Simulation summary

Formula & Case & Theory & Remark & Quadrupole coupling C_Q of ¹⁷O [MHz] & Field-gradient asymmetry η \\
\hline
amorphous In-Ga-O with In:Ga = 1:5 & O atom (neighbours Ga at 1.80 Å (which has 4 O), Ga at 1.93 Å (5 O), Ga at 1.93 Å (4 O); 3.21 Å from the defect) at interstitial H (charge -1; as H on metal; nearest metals Ga at 1.5 Å, Ga at 2.3 Å, Ga at 2.9 Å, Ga at 3.3 Å and In at 3.4 Å) & HSE06 on r²SCAN geometries & such values missed their lab check; a learned potential made the glass; usually not the lowest form at this charge & 5.57 & 0.80 \\